DFT results

crystal; case; theory; remark; CBM depth below vacuum [eV]
ordered Cd₀.₅Zn₀.₅F₂; two-dimensional structure; rSCAN; -; 4.5
MoTe₂; two-dimensional structure; PBEsol; -; 3.7
MoO3; sheet; rSCAN; -; 7.0
GeBi₂SeTe₃; two-dimensional structure; PBE0@PBE; doubtful; 4.6